First-principles data

At the PBE level, W2Al3 (I4/mmm) shows a cell volume per atom of 16 Å³ per atom. At the PET-MAD-S 1.6 (machine-learned potential) level, HfTiC (R3m) shows a heat of formation of -0.7 eV atom⁻¹.